First-principles data

With HSE06+D3, we obtain for tetragonal Cd4Cl3FAt4 (I-42m) a cell volume per atom of 29.6 Å³/atom.